Task: estimate the DFT (r2SCAN) result for the (101̄0) facet of Ti₃W₃Al₂ [R32] (10.2 Å film).
Answer: mean distance to the closest neighbouring atom 2.567 angstrom, height difference between the highest and lowest nuclei in the film 8.882 angstrom and min. internuclear distance 2.476 angstrom

Task: estimate the rev-vdW-DF2 result for Se₄TeO [C2] (remark: doubtful).
Answer: mean distance to the closest neighbouring atom 2.189 angstrom, c lattice constant 6.928 angstrom, average distance from Te to its 2 nearest neighbors 2.625 angstrom and average distance from O to its 2 nearest neighbors 1.894 angstrom

Task: estimate the hybrid DFT (HSE06) result for the (100) surface of MgSO4 [I41/amd] (9.9 Å film).
Answer: mean distance to the closest neighbouring atom 1.585 angstrom, height difference between the highest and lowest nuclei in the film 8.975 angstrom and min. internuclear distance 1.449 angstrom

Q: What does hybrid DFT (HSE06) give for the (010) surface of Cu2HgGeS3Te [Cm] (11.9 Å film)?
A: The mean distance to the closest neighbouring atom is 2.316 angstrom, the height difference between the highest and lowest nuclei in the film is 11.77 angstrom and the min. internuclear distance is 2.140 angstrom.

Q: What does DFT (r2SCAN) give for the (100) facet of Cs₃PtO₄ [I4/mmm] (13.5 Å film)?
A: The mean distance to the closest neighbouring atom is 2.282 angstrom, the height difference between the highest and lowest nuclei in the film is 12.38 angstrom and the min. internuclear distance is 1.842 angstrom.

Task: estimate the DFT (r2SCAN) result for the (112̄0) facet of ordered In₀.₆Al₀.₄P₀.₆Sb₀.₄ [R3m] (4.2 Å film).
Answer: mean distance to the closest neighbouring atom 2.478 angstrom, height difference between the highest and lowest nuclei in the film 3.330 angstrom and min. internuclear distance 2.285 angstrom

Q: What does DFT (r2SCAN) give for the (112̄0) facet of ordered InP₀.₂₅As₀.₂₅Sb₀.₅ [P3m1] (8.8 Å film)?
A: The mean distance to the closest neighbouring atom is 2.656 angstrom, the height difference between the highest and lowest nuclei in the film is 7.639 angstrom and the min. internuclear distance is 2.497 angstrom.

Q: What does DFT (r2SCAN) give for the (10-10) surface of V4Au2CN [P-3m1] (7.6 Å film)?
A: The mean distance to the closest neighbouring atom is 2.147 angstrom, the height difference between the highest and lowest nuclei in the film is 6.578 angstrom and the min. internuclear distance is 1.883 angstrom.